transition-state theory on HSE06-D3(BJ)//r2SCAN+rVV10 with a ωB97M-V cluster correction gives the etch step (*NH)SiF(CH3)2 + H2O(g) → *NH2 + SiF(CH3)2(OH)(g) (H2O breaking the last Si-N back bond) on OH-terminated SiO2(101) (α-cristobalite, single silanols, 4.9 OH nm⁻²) (A_cell = 1.63 nm²) (remark: r2SCAN+rVV10 missed its lab check on barriers) a log10 of the rate of crossing the barrier in s⁻¹ (from the gas at 1 Torr, per free site, 25 °C) of -10.1, a log10 of the rate of crossing the barrier in s⁻¹ (from the gas at 1 Torr, per free site, 250 °C) of -4.8, a log10 of the rate of crossing the barrier in s⁻¹ (from the gas at 1 Torr, per free site, 600 °C) of -1.8, a log10 of the rate constant of crossing the barrier in s⁻¹ (from the adsorbed state, 25 °C) of -6.9, a log10 of the rate constant of crossing the barrier in s⁻¹ (from the adsorbed state, 250 °C) of 1.6 and a log10 of the rate constant of crossing the barrier in s⁻¹ (from the adsorbed state, 600 °C) of 6.1.